compound	symmetry	method	density of states within about 0.2 eV of the Fermi level [states/eV per atom]
S5 Se1 Ta1 Ti2	P3m1, no. 156	HSE06+D3(BJ)	0.218